Computed values

Formula  Symmetry  System  Method  Remark  EA [eV]  experimental value
GeSb2S2Te2  R3m  ultrathin sheet, 2 layers  r²SCAN  -  4.86  -
2H beta-gallium(II) selenide  -  ultrathin sheet, 3 layers  HSE06@PBE  -  3.68  GaSe (phase not stated): electron affinity 3.35 eV
zinc tantalate (ZnTa2O6)  C2  (001) facet, 5.8 Å film  GGA-PBEsol  -  2.15  -
ordered GaTe0.5Se0.5  P3m1  ultrathin sheet, 3 layers  HSE06@PBE  doubtful  3.60  -
Zn2EuP2  P-3m1  (11-20) facet, 4.0 Å film  GGA-PBEsol  -  3.10  -
WS3  P4/ncc  sheet, 1 layer  r2SCAN+D3(BJ)  -  4.67  -
antifluorite dipotassium oxide  -  (110) facet, 11.2 Å film  r2SCAN+D3(BJ)-ATM  -  1.09  -
hafnium diselenide (HfSe2)  P21/c  (001) facet, 12.9 Å film  GGA-PBE  -  4.35  -
AlGa2P3  Imm2  (100) facet, 11.7 Å film  GGA-PBE  -  4.22  -
In2CS  P3m1  (11-20) facet, 3.8 Å film  GGA-PBEsol  -  4.08  -
ordered MoSe0.5S1.5  Cm  ultrathin sheet, 2 layers  GGA-PBE  doubtful  3.87  -
4H-tin(IV) sulfide  -  ultrathin sheet, 3 layers  PBEsol+D3(BJ)  doubtful  5.46  SnS2 (P-3m1): electron affinity 4.16 eV (single crystal, 300 K, slight surface contamination, possible band bending, XPS and IPES)
GaAl2P2As  P3m1  (11-20) facet, 5.9 Å film  optB88-vdW  -  5.11  -
GST124 (GeSb2Te4)  R3m  ultrathin sheet, 1 layer  rev-vdW-DF2  doubtful  4.94  -
HfZrSnSe6  P312  sheet, 1 layer  PBE+D3(BJ)  -  5.60  -
AlIn2PSb2  Imm2  (010) facet, 8.8 Å film  GGA-PBE  -  4.10  -